According to DFT (PBEsol), fcc ErH2 has a magnetic moment of 0.82 μB/atom. According to HSE06 hybrid DFT, KMg4Sb3 (R-3m) (+3% biaxial strain in the (0001) plane) has a calculated smallest direct gap of 1.066 eV, an energy relative to the unstrained cell of 13.88 meV/atom and a mean in-plane stress, positive in tension of 2.297 GPa. According to DFT-LDA, Zr3S4Te2 (P-3m1) (6 GPa) has a density of states within about 0.2 eV of the Fermi level of 0.289 states/eV per atom. According to DFT-LDA, Tl2ICl (Amm2) (-0.5% biaxial strain in the (001) plane) has a lowest optical phonon at the zone centre (negative if imaginary) of 21.51 cm⁻¹. At the r2SCAN meta-GGA level, Ca3Cd2Sb4 (C2/m) shows a formation energy of -0.80 eV/atom. At the HSE06 hybrid DFT level, Au3CuAg2 (C2/m) shows a formation energy of -0.05 eV/atom. According to DFT-LDA, Cs2SiS3 (C2/m) has a formation energy of -1.27 eV/atom. According to SevenNet-l3i5+D3(BJ) (machine-learned potential), MgHg3SSe2Te (Cm) (ε_biax = -2.4% in the (100) plane) has a volume of 28.3 Å³/atom.